Simulation summary

Task: estimate the MACE-MPA-0 (machine-learned potential) result for ordered Hf0.5Ti1.5MoC2N in C2 (remark: doubtful: the cell and its end members may not have kept one structure).
Answer: mixing energy relative to Hf2MoC2N and Ti2MoC2N in the Imm2 structure 12.52 meV per atom